Q: What does MACE-MPA-0 (machine-learned potential) give for a neutral Pt vacancy (5-fold site) in Ca2Pt3AlGe4 in P-4m2 (30-atom cell, from the pure elements)?
A: The defect formation energy is 1.5 eV.

Task: estimate the vdW-DF3-opt2 result for a neutral N vacancy in MgY3N in Pm-3m (40-atom cell, from the pure elements) (remark: doubtful: it includes the strain energy of another functional's geometry).
Answer: defect formation energy 4.2 eV

Task: estimate the LDA result for a neutral missing Sc atom (site 2 of 2) in ordered Sc₀.₄In₀.₆N in R3m (30-site supercell, all Δμ = 0 relative to the elemental phases) (remark: doubtful: it includes the strain energy of another functional's geometry).
Answer: defect formation energy 10.6 eV

Q: What does HSE06 give for a neutral B interstitial in Y5Co2Cu in Fmmm (32-atom cell, from the pure elements) (remark: doubtful: it includes the strain energy of another functional's geometry)?
A: The defect formation energy is -0.2 eV.